{"formula": "Er6MnTe2", "sg": "No. 189", "xc": "r²SCAN+rVV10", "remark": "4f moments left out", "d(log moment)/d(log volume)": 0.58, "inverse volume compressibility [GPa]": 61.4}
{"formula": "YCoGe", "sg": "P4/nmm", "xc": "DFT-r2SCAN", "d(log moment)/d(log volume)": 1.26, "inverse volume compressibility [GPa]": 89.2}